With LDA, we obtain for the (11-20) surface of MgAg (R-3m) (6.0 Å film) a density of states within about 0.2 eV of the Fermi energy of 0.388 states/eV per atom.